crystal & space group & case & functional & density of states N(E) averaged over approximately EF ± 0.4 eV [states/eV per atom] \\
\hline
Cu11Sb3 & Pm & Pd substituting for Cu (site 6 of 6), 1 in 22 & rev-vdW-DF2 & 0.269 \\